K2P2S6 (Immm, No. 71) was studied in r²SCAN+rVV10, where its V/N equals 25 Å³ per atom. Within hybrid DFT (HSE06), Ba3Fe2O6 (P21/c, No. 14) is found to have an E_f of -2.3 eV/atom. Within r²SCAN+U, scheelite-type SrMoO4 (I41/a) is found to have a calculated band gap Eg of 4.2 eV. Within DFT (r2SCAN), the (331) face of Ta2WRe (Fm-3m, No. 225) is found to have a γ_surf of 3.6 J/m^2. PaV3O6 (R3) was studied in DFT (r2SCAN), where its bulk modulus K equals 167 GPa. Cu3Sn (P63/mmc, No. 194) was studied in DFT (r2SCAN), where its E_f equals 0.0 eV/atom. In the lab, Cu3Sn (ε) shows a formation enthalpy of -33 kJ/mol (298 K). Within r²SCAN+rVV10, MnAl2Te4 (I-42m, No. 121) is found to have a G of 17 GPa and an E-modulus of 45 GPa. Within DFT (r2SCAN), BaCoSi2 (Cmcm) is found to have a density of 5.01 g/cm³, an E_compound − E_competing phases of 295 meV atom⁻¹, an E_coh of 4.24 eV/atom and a density of states at the Fermi level of 0.45 per eV per atom. Ca2CuZn2P3 (P63/mmc, No. 194) was studied in r²SCAN+rVV10, where its bulk modulus K equals 79 GPa. BaYCuTe3 (Cmcm) was studied in r²SCAN+rVV10, where its E_f equals -1.5 eV/atom. RbScTe2 (R-3m, No. 166) was studied in r²SCAN+rVV10, where its bulk modulus K equals 35 GPa. The (010) face of Hf3Zn5 (Cmcm, No. 63) was studied in DFT (r2SCAN), where its vacuum work function equals 4.5 eV.